an O vacancy with added H and F near the interface of GeO2 on Ge(001), 0.4 Å into the amorphous GeO2 from interface 1 | r2SCAN (remark: one site in one model; not checked against measurements) | Eb relative to isolated H and F atoms (positive if bound), charge state q = +2 before and after binding 7.77 eV | Eb relative to isolated H and F atoms (positive if bound), charge state q = +1 before and after binding 6.68 eV | Eb relative to isolated H and F atoms (positive if bound), charge state q = 0 before and after binding 7.26 eV | binding energy (positive if bound) relative to a free H atom and a free F atom (Fermi level at the VBM of Ge) 7.26 eV | binding energy (positive if bound) relative to a free H atom and a free F atom (Fermi level at mid-gap of Ge) 7.26 eV | binding energy (positive if bound) relative to a free H atom and a free F atom (Fermi level at the CBM of Ge) 7.26 eV
O vacancy with added H and F near the interface of monoclinic HfO2(001) on amorphous SiO2, at a depth of 0.2 Å in monoclinic HfO2 from interface 1 | HISS (remark: one site in one model; not checked against measurements) | Eb relative to isolated H and F atoms (positive if bound), charge state q = +1 before and after binding 7.61 eV | Eb relative to isolated H and F atoms (positive if bound), charge state q = 0 before and after binding 8.85 eV | Eb relative to isolated H and F atoms (positive if bound), charge state q = -2 before and after binding 8.99 eV | binding energy (positive if bound) relative to a free H atom and a free F atom (Fermi level at the CBM of monoclinic HfO2) 8.99 eV
O vacancy with added H and F near the interface of amorphous Al2O3 on β-Ga2O3(-201), d_int = 1.1 Å (in a-Al2O3, from interface #1) | HISS (remark: one site in one model; its depth differs with its charge; not checked against measurements) | binding energy (positive if bound) relative to a free H atom and a free F atom (Fermi level at the CBM of β-Ga2O3) 7.36 eV